- GdIr2Ga2 (P4/nmm, #129): r²SCAN (remark: the magnetic order is undecided) net magnetic moment μ 1.43 μ_B/atom
- schafarzikite-type MgSb2O4: r²SCAN net magnetic moment μ 0.00 μ_B/atom
- Hf3Co2Si3 (Cmcm, #63): r²SCAN (remark: the magnetic order is undecided) net magnetic moment μ 0.17 μ_B/atom
- MgHfBr6 (R3, #146): r2SCAN+U net magnetic moment μ 0.00 μ_B/atom
- V3Ga2N (P4132): r²SCAN net magnetic moment μ 0.00 μ_B/atom
- CuV2O6 (P-1, #2): r²SCAN (remark: the magnetic order is undecided) net magnetic moment μ 0.11 μ_B/atom
- Sc2NiPt (Fm-3m, #225): r²SCAN net magnetic moment μ 0.00 μ_B/atom
- NdCuTe2 (P21/c, #14): r²SCAN (remark: 4f moments left out) net magnetic moment μ 0.00 μ_B/atom
- Sm2Al3Ge4 (Cmce, #64): r²SCAN (remark: 4f moments left out) net magnetic moment μ 0.00 μ_B/atom
- Cu3GaSe4 (I-42m, #121): r²SCAN net magnetic moment μ 0.00 μ_B/atom
- Y2BeO4 (Pnma): r²SCAN net magnetic moment μ 0.00 μ_B/atom
- ScSe (P63/mmc, #194): r2SCAN+rVV10 net magnetic moment μ 0.00 μ_B/atom
- HoBiS3 (R3c, #161): r²SCAN (remark: 4f moments left out) net magnetic moment μ 0.00 μ_B/atom
- CuSnIrS4 (Imma, #74): r2SCAN+rVV10 net magnetic moment μ 0.00 μ_B/atom
- LiSm2GaO (P4/mmm, #123): r2SCAN+rVV10 (remark: 4f moments left out) net magnetic moment μ 0.00 μ_B/atom
- BaTiOF4 (Pca21): HSE06 net magnetic moment μ 0.00 μ_B/atom